Ni₅Be₂Bi (space group P4/nmm) | r2SCAN meta-GGA (remark: the magnetic order is undecided) | net spin moment: 0.00 μB per atom
Ti₂TaO₃ (space group P-62m) | r2SCAN meta-GGA | theoretical density: 8.38 g/cm³ | formation energy ΔEcp relative to the most competing phases: 153 meV atom⁻¹ | cohesion energy: 6.79 eV per atom | density of states at the Fermi level: 0.57 per eV per atom